Simulation summary

formula	symmetry	system	method	remark	magnetic moment per atom [Bohr magnetons per atom]
MgVO3	Cmcm, No. 63	-2% uniaxial strain along [001]	HSE06 hybrid DFT	-	0.20
Cs2VI3F	Immm	+2% uniaxial strain along [010]	DFT-LDA	-	0.43
Rb2MnCl5Br	I4mm, No. 107	-	r2SCAN+rVV10	-	0.33
Fe4Pd5	I4/mmm, No. 139	-	HISS	doubtful: it relaxed to a cell whose proportions differ from the given one's by over 8%	1.65